Simulation summary

## Sc2AsS (R-3m, No. 166)
GGA-PBEsol results
room-temperature resistivity: 18.1 μΩ-cm

## NaC6 (P6/mmm)
r2SCAN meta-GGA results
room-temperature resistivity: 9.2 μΩ-cm

## CoTbGeH2 (P63/mmc, No. 194)
r2SCAN meta-GGA results
room-temperature resistivity: 38.4 μΩ-cm

## DyAlB4 (P6/mmm)
r2SCAN meta-GGA results
room-temperature resistivity: 14.5 μΩ-cm